compound	space group	system	method	remark	result
ordered Mg0.75Cd0.25O	Pmmm, orthorhombic	+1.5% uniaxial strain along [100]	vdW-DF3-opt1	-	cell volume per atom 10.5 A^3/atom
ordered In0.25Ga0.75Te0.25Se0.25S0.5	Cm, monoclinic	-	rVV10	doubtful: the gap is so narrow that the bands may be inverted	average electron effective mass 0.10 m_e
Ta2VSi2Ge	Cmmm	-	HSE06	-	ΔHf -0.24 eV/atom
CaSnN2	I-42d, tetragonal	-	r²SCAN	-	cell volume per atom 15.8 A^3/atom